Computed values

## AgCuZrTe<sub>3</sub> (No. 12)
r²SCAN+rVV10 results
hole effective mass along b: 0.17 m₀
m<sub>h</sub>* along [10−1]: 1.1 m₀
hole mass 20° off the ab-plane normal: 1.6 m₀